HSE gives Zr3CrN4 (C2/m, no. 12) (under an applied pressure of 10 GPa) a computed band gap of 0.0 eV.

GGA-PBE predicts that LiBiO3 (R-3c) (on the lattice of LiNbO3) has a lowest optical phonon at the zone centre (negative if imaginary) of -249.8 cm⁻¹.

SevenNet-l3i5 (machine-learned potential) predicts that HfTiVN3 (P3m1, no. 156) (under biaxial strain of +0.8% in the (11-20) plane) has a volume of 10 Å³ per atom.

GGA-PBE predicts that LiNiO2 (C2/m) has a density of 4.694 g/cm³, a mean distance to the nearest neighbour of 1.958 Å, a lattice constant a of 5.204 Å, a lattice constant b of 2.806 Å, a lattice constant c of 5.120 Å and a β of the conventional cell of 112.5 °. In experiments on LiNiO2 (R-3m), the density is 4.78 g/cm³.